Calculated properties

r²SCAN+rVV10 run on Ru_2 on α-cristobalite SiO2(101) with 4.9 F/nm² (remark: this method missed its lab check; reactions weren't searched for, so a lower one may exist) finished: energy of the configuration with broken surface bonds relative to the lowest-energy intact one = -0.81 eV
r²SCAN+rVV10 run on a 5-atom W cluster on TiN(111), with a full layer of O in the places of the next N, and H on one O in three (remark: an idealized termination; this method missed its lab check; reactions weren't searched for, so a lower one may exist) finished: energy of the configuration with broken surface bonds relative to the lowest-energy intact one = -2.44 eV